{"compound": "TiRuIrSn", "space_group": "I-4m2, No. 119", "system": "Zn incorporated on the Sn sublattice, 1/8 substitution", "method": "HSE06", "electronic density of states near the Fermi level (within about 0.4 eV) [states/eV per atom]": 0.274}